Calculated properties

Within HSE06, Nb4VGe in Amm2 (remark: doubtful: the cell and its end members may not have kept one structure) is found to have an energy of mixing from V5Ge and Nb5Ge in the Cmmm structure of 27.82 meV/atom.